DFT results

AgRuF₇ (No. 4), transition: Néel; PBE force theorem, mean field; mean-field Néel temperature from the magnetic force theorem: 75 K
MgMnCl₄ (No. 43), transition: Néel; PBE force theorem, mean field; mean-field Néel temperature from the magnetic force theorem: 195 K
Ba2Ca2Fe4O9 (I4/mmm), transition: Néel; PBE force theorem, mean field; mean-field Néel temperature from the magnetic force theorem: 1356 K
MnTcO₃ (No. 161), transition: Néel; PBE force theorem, mean field; mean-field Néel temperature from the magnetic force theorem: 788 K
beta-NaFeO₂, transition: Néel; PBE force theorem, mean field; mean-field Néel temperature from the magnetic force theorem: 2328 K
Na3NiO3 (Cmc21), transition: Néel; PBE force theorem, mean field; mean-field Néel temperature from the magnetic force theorem: 524 K
Ba₂Sr₂Fe₄O₉ (No. 123), transition: Néel; PBE force theorem, mean field; mean-field Néel temperature from the magnetic force theorem: 1349 K
Rb₂MnGeCl₆ (No. 225), transition: Néel; PBE force theorem, mean field; mean-field Néel temperature from the magnetic force theorem: 51 K
MnS (No. 194), transition: Néel; PBE force theorem, mean field; mean-field Néel temperature from the magnetic force theorem: 1244 K
Mn3CN (I4mm), transition: Néel; PBE force theorem, mean field; mean-field Néel temperature from the magnetic force theorem: 1104 K
SrCaTc₂O₆ (No. 26), transition: Néel; PBE force theorem, mean field; mean-field Néel temperature from the magnetic force theorem: 1025 K
CsMnCl₄ (No. 127), transition: Néel; PBE force theorem, mean field; mean-field Néel temperature from the magnetic force theorem: 310 K